With r²SCAN+rVV10, we obtain for a slab model of the orthorhombic Pca21 Hf₀.₅Zr₀.₅O₂ (001) surface (free-standing, 6 cation layers) (bulk polarization along c, layer-by-layer Hf/Zr ordering, no adsorbates, face labels follow the as-cut polarization) (remark: not checked against measurements; the film left that phase as it relaxed, and what it became depends on the search) an excess stress per face along the cell's 5.04 Å edge (positive if tensile) of 0.96 N/m, an excess stress per face perpendicular to the cell's 5.04 Å edge (positive if tensile) of 4.57 N/m and a magnitude of the shear excess stress per face along the cell's 5.04 Å edge of 5.54 N/m.